First-principles data

B substituting for Si at the coincidence interface of tetragonal MoSi2(110) with Ru(0001), one solute atom per 1.24 nm², matched at 7:19 surface cells, rotated by 4.2°, Ru strained by 1.6% and 1.3% by r2SCAN (remark: this method missed its lab check; an idealized interface, with no sites tried inside the Ru; the conductor would break within itself first) → Rice-Wang strengthening energy per solute atom (positive = strengthening, negative = embrittling), solute remaining on the MoSi<sub>2</sub> surface 0.26 eV, solute effect on work of separation, ΔW<sub>sep</sub> per unit area, solute on the MoSi<sub>2</sub> cleavage surface 0.03 J/m2
gas-phase ion-pair formation e⁻ + CrCp(OH) → Cr(OH)⁺ + Cp⁻ + e⁻ by ωB97M-V//ωB97X-D3(BJ) (remark: not checked against measurements) → thermochemical onset at 0 K 9.01 eV
gas-phase protonolysis TS for GeH<sub>4</sub> + HN(CH<sub>3</sub>)<sub>2</sub> → GeH<sub>3</sub>N(CH<sub>3</sub>)<sub>2</sub> + H<sub>2</sub>, singlet PES by ωB97X-D3(BJ) → interatomic distance R(Ge-H) of the cleaving bond 2.13 Å, MBO of the breaking Ge–H bond 0.41, interatomic distance R(H-N) of the cleaving bond 1.18 Å, MBO of the breaking H–N bond 0.51, forming Ge–N bond length 1.98 Å, Mayer bond order of the forming Ge-N bond 0.64
[Bi(NH<sub>2</sub>OH)(OH)(H<sub>2</sub>O)<sub>6</sub>]²⁺ complex in water, distorted dodecahedral, singlet, ligand bound by 1 amine N, protonated at O on N; ligand, in any protonation state: hydroxylamine by B3LYP-D4/C-PCM with no outer waters → bond distance between the bismuth centre and the ligand's amine N atom 2.467 Å, Bi–O(hydroxide) bond distance 2.197 Å, distance from Bi to the nearest coordinated water oxygen 2.485 Å, length of the longest bismuth–water bond 2.893 Å
beta-gallium sesquioxide (space group C2/m, monoclinic), Pb<sub>Ga</sub>, charge 0, spin 1/2, on the Ga site with 6 O at a mean 2.00 Å, about Cs symmetry, nucleus: O with 2 Ga at 1.83 to 1.93 Å and 1 Pb at 2.20 Å, 2.2 Å from the atom with the most spin, mean of 2 alike by HSE06 (remark: this charge is never the stable one) → isotropic ¹⁷O HFCC -86.4 MHz, axial component of the ¹⁷O hyperfine tensor, (A∥ − A<sub>iso</sub>)/2 -24.1 MHz, e²qQ/h for ¹⁷O 4.59 MHz, asymmetry of the EFG tensor 0.59, Voronoi spin population of the atom 0.143 electrons, s-orbital spin population in the atom's PAW sphere 0.011 electrons
BN (space group F-43m), vanadium (V, which isn't a vacancy) on B's site, charge -1, spin 3/2, about C3v symmetry, nucleus: B with 4 N at 1.50 to 1.59 Å, 2.57 Å from the atom with the most spin, mean of 3 alike by DD-PBE0 on HSE06 geometries (remark: the sign means little, as η is near 1) → ¹¹B nuclear quadrupole coupling eQV_zz/h 0.49 MHz
gaseous Al(GeH3)(CH3)2 by ωB97X-D3(BJ) → magnitude of the dipole moment 1.67 D
bare Ru(0001), ordered monolayer of the alcohol C10H5F17O (R-OH → RO* + ½ H2, R = 1H,1H,2H,2H-perfluorodecyl), 2.27 molecules per nm², 1 per cell by rev-vdW-DF2 (remark: this kind of calculation missed its lab check; such changes were mostly too negative) → coating-induced work function change -0.07 eV